Within r2SCAN, AgAsO2 [P21] is found to have a shear modulus of 10.2 GPa and a Young's modulus of 28.7 GPa.
Nd2(CN2)3 [R-3c, no. 167] was studied in r2SCAN, where its shear modulus equals 16.4 GPa and its Young's modulus equals 46 GPa.
Al2VO5 [C2/c, no. 15] was studied in r2SCAN+U, where its shear modulus equals 74 GPa and its Young's modulus equals 185 GPa.
Ag2GaBS4 [I-4, no. 82] was studied in r2SCAN, where its shear modulus equals 21 GPa and its Young's modulus equals 58 GPa.
Within r2SCAN+rVV10, Cs2Na4Co2O5 [P42/mnm] is found to have a shear modulus of 20 GPa and a Young's modulus of 53 GPa.
Within r2SCAN, chalcopyrite LiInSe2 is found to have a shear modulus of 15 GPa and a Young's modulus of 39 GPa.
Within r2SCAN+rVV10, B31 RhSi is found to have a shear modulus of 108 GPa and a Young's modulus of 278 GPa.
chalcopyrite CuAlSe2 was studied in r2SCAN, where its shear modulus equals 32 GPa and its Young's modulus equals 83 GPa.
Ti4BN2 [Cmcm] was studied in r2SCAN, where its shear modulus equals 147 GPa and its Young's modulus equals 365 GPa.
MgZn2Te3 [Cc] was studied in r2SCAN, where its shear modulus equals 20 GPa and its Young's modulus equals 52 GPa.
Within r2SCAN, Mg2TiO4 [P4322] is found to have a shear modulus of 79 GPa and a Young's modulus of 203 GPa.
LaIrO3 [Pnma, no. 62] was studied in r2SCAN, where its shear modulus equals 55 GPa and its Young's modulus equals 150 GPa.
Within r2SCAN, G-phase Hf6Co16Si7 is found to have a shear modulus of 128 GPa and a Young's modulus of 319 GPa.
Within r2SCAN, half-Heusler ScNiSb is found to have a shear modulus of 74 GPa and a Young's modulus of 183 GPa.
Within r2SCAN, NaNi4P3 [P4/mmm, no. 123] is found to have a shear modulus of 69 GPa and a Young's modulus of 177 GPa.
RbScHBP2O9 [P-1, no. 2] was studied in r2SCAN, where its shear modulus equals 35 GPa and its Young's modulus equals 89 GPa.
Sc2BiAs [P6_3/mmc, no. 194] was studied in r2SCAN, where its shear modulus equals 47 GPa and its Young's modulus equals 116 GPa.
Within r2SCAN, CdSiS3 [Pc, no. 7] is found to have a shear modulus of 13 GPa and a Young's modulus of 32 GPa.
Within r2SCAN, CoTi5Se10 [P-1] is found to have a shear modulus of 37 GPa and a Young's modulus of 88 GPa.
Within r2SCAN, InAlN2 [Pna21] is found to have a shear modulus of 90 GPa and a Young's modulus of 230 GPa.
spinel ZnIn2O4 [Fd-3m] was studied in r2SCAN, where its shear modulus equals 64 GPa and its Young's modulus equals 170 GPa.
Ti2Ag [I4/mmm, no. 139] was studied in r2SCAN, where its shear modulus equals 49 GPa and its Young's modulus equals 130 GPa.
Within r2SCAN+rVV10, ZrTeSe [P3m1, no. 156] is found to have a shear modulus of 21 GPa and a Young's modulus of 51 GPa.
CaLaGe2 [Amm2, no. 38] was studied in r2SCAN, where its shear modulus equals 40 GPa and its Young's modulus equals 97 GPa.
Within r2SCAN+rVV10, Na6OTe2 [Fm-3m, no. 225] is found to have a shear modulus of 13 GPa and a Young's modulus of 32 GPa.
Within r2SCAN, ZrNb7 [R-3m, no. 166] is found to have a shear modulus of 19 GPa and a Young's modulus of 55 GPa.
Sn2H3CPO3Cl2 [P-1, no. 2] was studied in r2SCAN+rVV10, where its shear modulus equals 12 GPa and its Young's modulus equals 29 GPa.
Within r2SCAN+rVV10, SrGa2Te4 [Cccm, no. 66] is found to have a shear modulus of 18 GPa and a Young's modulus of 44 GPa.
PtVO4 [I4_1md, no. 109] was studied in r2SCAN+U+rVV10, where its shear modulus equals 104 GPa and its Young's modulus equals 277 GPa.
CuV2O6 [P-1, no. 2] was studied in r2SCAN+U, where its shear modulus equals 30 GPa and its Young's modulus equals 73 GPa.
Within r2SCAN, Ca2Ga2O5 [Ima2, no. 46] is found to have a shear modulus of 69 GPa and a Young's modulus of 178 GPa.
Within r2SCAN, Hf2CoAs [P2_1/m, no. 11] is found to have a shear modulus of 87 GPa and a Young's modulus of 219 GPa.